At the DFT (LDA) level, La₂SeF₂Cl₂ (R3̄m) ([11̄00] axis strained uniaxially by -1.2%) shows a calculated E_gap of 2.43 eV.

According to DFT-r2SCAN, Zr₂Mo₃HfC₂N₄ (Amm2) (remark: doubtful: the cell and its end members may not have kept one structure) has an enthalpy of mixing ΔH_mix from the I4/mmm end members Hf₂ZrCN₂ and Mo₂ZrCN₂ of -10.67 meV/atom.

At the EAM (force field) level, AlCoTi (I4mm) ([001] axis strained uniaxially by -0.5%) (remark: doubtful: it relaxed to a cell whose proportions differ from the given one's by over 8%) shows a strain energy of 0.052 meV/atom and a uniaxial normal stress (compression negative) of -0.221 GPa.

At the DFT-r2SCAN level, AlLuIn₂Se₆ (R3) shows an average volume per atom of 24.7 Å³ per atom.